MnNi3Se4 [P-43m, cubic] by optB86b-vdW (remark: doubtful: it includes the strain energy of another functional's geometry) → ΔEf -0.33 eV per atom
Tl2ReCl2Br4 [C2/m] by SevenNet-0 (machine-learned potential) (remark: not the ground state; doubtful: it relaxed to a cell whose proportions differ from the given one's by over 8%) → ΔEf -0.78 eV per atom